Simulation summary

compound	symmetry	system	theory	remark	net spin on all the F atoms [electrons]	net spin on all the Hf atoms [electrons]	net spin on all the O atoms [electrons]	net spin on all the Zr atoms [electrons]
HfO2	Pca21	Zr_Hf–F_O complex, defect charge 0, S = 1/2, O position (3 × Hf, d_avg = 2.10 Å), ~C1 point symmetry	HSE06	the electron may be partly the host's own	0.02	0.19	0.28	0.51